HSE06-D3(BJ)//r2SCAN+rVV10 run on amorphous TiO2 with 4.1 OH per nm², reaction O-H* + Ru(acac)3 → O-Ru(acac)2* + Hacac (Ru(acac)3 = tris(acetylacetonato)ruthenium), 1.46 nm² cell (remark: r2SCAN+rVV10 missed its lab check on barriers; one patch of a glass that a learned potential made; the saddle covers only part of the step) finished: saddle-point energy relative to the isolated reactants = -0.39 eV
HSE06 on r2SCAN geometries run on Si (space group Fd-3m), recoiling Si atom, bonded to 4 Si, 144-atom cell at 0 K, kicked about 3° off [-3-1-1], 57° from pointing at a bonded neighbour, on a line that passes 0.2 Å from the Si atom 4.5 Å ahead, one trajectory after a recoil of 22.6 eV (remark: not checked against measurements) finished: maximum potential energy along the trajectory relative to the perfect crystal = 18.55 eV
transition-state theory on r2SCAN+rVV10 run on bare TiN(100), reaction toluidine → C7H8N* + H* (by C-H scission, with the H going to the surface's N; toluidine = p-toluidine), 1.16 nm² cell, gas at 10 Pa (remark: this method missed its lab check on sticking probabilities; with estimated vibrations) finished: log10 of the forward prefactor in s⁻¹ at 250 °C, with the adsorbed state as the initial state = 13.2, log10 of the surface reaction rate constant relative to the adsorbed state, k in s⁻¹, T = 250 °C = 2.0
transition-state theory on rev-vdW-DF2//r2SCAN+rVV10 run on amorphous HfO2 surface with an OH density of 6.7 nm⁻², C6H6 adsorbed, 1.19 nm² cell (remark: not checked against measurements; one patch of a glass that a learned potential made) finished: Arrhenius activation energy of molecular desorption at 250 °C = 0.48 eV, log10(k_des/s⁻¹) for molecular desorption at 150 °C = 9.4, log10(k_des/s⁻¹) for molecular desorption at 250 °C = 10.5, log10(k_des/s⁻¹) for molecular desorption at 350 °C = 11.2, log10(k_des/s⁻¹) for molecular desorption at 450 °C = 11.7
r2SCAN+rVV10 run on buckled-dimer Si0.5Ge0.5(100)p(2×2) surface without adsorbates, surface Si atom (bonded to Si and 2 Ge, and to Cl of the adsorbate; 0.4 Å below the adsorbate-free surface's top heavy atom) beside reacted MoO2Cl2 (split into ClMoO2 (on Ge and Si) and Cl (on Si)), coverage 0.82 per nm² (remark: one random arrangement of the alloy; other products may be lower) finished: bond length d(Si-Si) = 2.35 angstrom, d_min(Si–Ge) = 2.40 angstrom, length of the longest silicon–germanium bond = 2.53 angstrom, Si–Cl bond length to the adsorbate = 2.10 angstrom
r2SCAN meta-GGA run on polar orthorhombic (Pca21) Hf0.5Zr0.5O2 with Ca on 3.12% of the cation sites and compensating vacancies on 1.56% of the O sites, (111) film at -1% biaxial strain, one quasi-random Zr16Hf15CaO63 cell, uniform polarization reversal through the tetragonal structure (remark: the same calculation in r2SCAN+rVV10 missed its lab check; real films switch at far lower fields) finished: intrinsic Ec from the steepest slope of the path (forward) = 12.1 MV/cm, intrinsic Ec from the steepest slope of the path (backward) = 11.5 MV/cm
HSE06 ΔSCF on r2SCAN geometries run on 4H-SiC, pair made of P substituting for C and F substituting for C, 4H polytype, charge 0, on the C site with 4 Si at 1.89 Å, atom: F with 1 Si at 1.60 Å, part of the defect (remark: such values missed their lab check, which had only other elements) finished: F 1s BE shift referenced to the fluorine-on-carbon defect with charge +1 = -1.48 eV
r2SCAN+rVV10 run on amorphous SiO2 with 4.1 OH per nm², reaction [CHO2]* + HfCp(NMe2)3 → NMe2* + [CHO2]Hf(C5H5)(NMe2)2 (HfCp(NMe2)3 = (cyclopentadienyl)tris(dimethylamido)hafnium) at a full inhibitor layer of HCOOH (bound by HCOOH + OH* → CHO2* + H2O; 4.1 per nm²), less one molecule per cell,, 1.45 nm² cell (remark: not checked against measurements; one patch of a glass that a learned potential made; the separated products may be too high; the slab has a lower form) finished: reaction energy between isolated reactants and isolated products = -0.85 eV
LAK on r2SCAN geometries run on low-density a-InGaZnO4 model with ρ = 5.24 g·cm⁻³, In atom (bonded to 5 O; 2.64 Å from the defect) at interstitial H (charge -1; as a hydroxyl; nearest metals In at 2.6 Å, In at 2.6 Å, Ga at 2.7 Å, Ga at 2.8 Å and In at 2.8 Å) (remark: such values missed their lab check, which had only other elements; a learned potential made the glass; metals trap two of the electrons, and in HSE06 such forms are almost never as stable as charge +1) finished: C_Q(¹¹⁵In) = 246 MHz
DFT-LDA run on polar o-Hf0.5Zr0.5O2 with 6.25% of the cations replaced by Ti, (111) film at 0% biaxial strain, one quasi-random Hf15Zr15Ti2O64 cell, single domain, axis 1 the long one and 3 along the polarization as counted from fluorite (remark: not checked against measurements) finished: stiffness coefficient C11 = 399 GPa, stiffness coefficient C22 = 401 GPa, stiffness coefficient C33 = 383 GPa, stiffness coefficient C23 = 132 GPa, stiffness coefficient C13 = 122 GPa, stiffness coefficient C12 = 160 GPa
DFT-LDA run on AlN:Zn (layered hexagonal, planarity enforced, Zn = 18.8% of cations, compensating V_N = 6.25% of N sites), stress-free, one quasi-random Al39Zn9N45 cell (remark: not checked against measurements) finished: relative energy with respect to the wurtzite phase = 142.4 meV per formula unit
r2SCAN-D4//ωB97X-D3(BJ) run on gas-phase dissociative ionization e⁻ + tBuOH → OtBu⁺ (rearranged) + H + 2 e⁻, parent molecule: tert-butanol finished: minimum energy thermochemically required for the reaction at 0 K = 10.18 eV
harmonic transition-state theory on r2SCAN+rVV10//rev-vdW-DF2 run on the reaction SiOC(CH3)(CHC(CH3)(O))* → acac* + Si* on Ru(10-15), acac: acetylacetonate (remark: the same calculation in rev-vdW-DF2 missed its lab check on barriers) finished: log10 of the rate constant of the forward reaction in s⁻¹ at 200 °C = 6.3, log10 of the rate constant of the forward reaction in s⁻¹ at 300 °C = 7.6, log10 of the rate constant of the forward reaction in s⁻¹ at 400 °C = 8.5, log10 kb (s⁻¹ per site, unit coverages) at 300 °C = 4.7
r2SCAN ΔSCF on r2SCAN+rVV10 geometries run on CoSi2(111) (bare, Si-Co-Si termination), surface Co atom (bonded to 7 Si, and to S of the adsorbate; 0.3 Å below the adsorbate-free surface's top heavy atom) beside intact adsorbed EtSH, coverage 0.91 per nm² (remark: its lab check passed, but had no case like this; its calibration, in a metal, may not carry over) finished: cobalt 2p3/2 electron binding energy below the Fermi level after calibration against a single experimental peak = 778.40 eV
CCSD(T)//PBE0-D3(BJ) run on gas-phase reaction AlMe2(NHEt) → AlHMe2 + HN=CHMe (remark: not checked against measurements) finished: reaction enthalpy ΔHr at T = 298 K = 184.1 kJ/mol
RPBE//rev-vdW-DF2 run on CH3CN* + O* -> CH2CN* + OH* on Mo (110) finished: activation energy Ea (reference: reactants adsorbed separately) = 2.01 eV